Simulation summary

Crystal; System; Method; Remark; Result
aqueous-phase ligand substitution [Pb(H2O)6]²⁺ + C3H2O4²⁻ → [Pb(C3H2O4)(H2O)3] + 3 H2O; ligand, in any protonation state: malonate; LC-ωPBE-D3(BJ)/SMD//B3LYP-D4 with no outer waters; "the same calculation in ωB97M-V/SMD missed its lab check; the method's mean absolute error on like measurements is 8.8 log units"; log10 of the complex formation constant at 25 °C 12.9
otherwise bare Ge(001)-(2×1); "reaction SiH2Cl* → SiH2* + Cl* (decomposition of an adsorbed fragment; the group's Cl moves to a surface Ge atom that is three or more bonds from its site, and its Si atom bonds to a surface Ge atom that is two bonds from its site) at the two atoms of one dimer (Ge-SiH2Cl and Sn-Cl), in-plane supercell area 2.56 nm²"; r2SCAN+rVV10; "this method missed its lab check on barriers; a higher saddle may lie on the way; a lower path may exist; a state with two lone dangling bonds may have a lower, spin-polarized form; other bonds change too"; "activation energy 1.22 eV; Ea,rev 0.75 eV"